Computed values

According to r2SCAN, rhombohedral O6 Pd1 Sr3 Zn1 in No. 167 has a zz component of the Sr electric-field-gradient tensor in its principal axis system of 4.15 ×10²¹ V/m², an asymmetry parameter η of the Sr EFG tensor of 0.46, a size of the Sr NMR quadrupolar coupling CQ of 30.6 MHz, a highest Sr NQR frequency of 5.02 MHz, a zz component of the Zn electric-field-gradient tensor in its principal axis system of -3.89 ×10²¹ V/m² and an asymmetry parameter η of the Zn EFG tensor of 0.00.
According to r2SCAN, monoclinic Cu1 O6 Ru1 Sr1 in No. 5 has a stiffness matrix element C46 of -8.2 GPa.
According to r2SCAN+U, orthorhombic Cl4 Li2 Ni1 in No. 65 has a net magnetic moment μ of 0.00 μ_B/atom.
According to r2SCAN+rVV10 shifted to the HSE06 gap, SnGe4Te4Se in R3m has a calculated absorption edge offset above Eg of 0.14 eV, an E_onset (direct absorption, α = 10/μm) of 1.14 eV, a direct absorption coefficient at 589 nm of 98 per μm and an ideal PCE at 0.5 μm absorber thickness (direct transitions only) of 22.1 %.